First-principles data

Compound & Symmetry & System & observed & Functional & Result \\
\hline
trigonal CuSbPCl & P3m1, trigonal & - & - & PBE+D3(BJ) & lattice constant a 3.721 angstrom; lattice parameter c 6.779 angstrom; density 5.143 g/cm3; mean nearest-neighbour distance 2.543 angstrom; shortest bond length from Sb to its first coordination sphere 2.637 angstrom; largest Sb–ligand distance in the first coordination shell 2.824 angstrom \\
B1 tantalum carbide & - & -0.75% uniaxial strain parallel to [111] & unstrained TaC (fcc, Fm-3m): a = 4.456 Å (298 K), density 14.5 g/cm³ & GGA-PBEsol & lattice constant a 4.439 angstrom; density 14.65 g/cm3; mean nearest-neighbour distance 2.220 angstrom; shortest bond length from C to its first coordination sphere 2.220 angstrom; largest C–ligand distance in the first coordination shell 2.220 angstrom; average lateral strain 0.223 % \\
monoclinic scandium aluminate & Cm, monoclinic & -1% biaxial strain parallel to (100) & unstrained ScAlO3 (perovskite, Pnma): density 4.28 g/cm³ & GGA-PBE & lattice constant a 12.78 angstrom; length of lattice vector b 3.109 angstrom; lattice parameter c 5.903 angstrom; density 3.505 g/cm3; mean nearest-neighbour distance 1.876 angstrom; shortest bond length from O to its first coordination sphere 1.811 angstrom \\
CaZn3O4 & Amm2 & -2% biaxial strain in the (010) plane & - & r²SCAN & lattice constant a 3.314 angstrom; length of lattice vector b 8.030 angstrom; lattice parameter c 8.091 angstrom; density 4.630 g/cm3; mean nearest-neighbour distance 1.970 angstrom; shortest bond length from O to its first coordination sphere 1.935 angstrom \\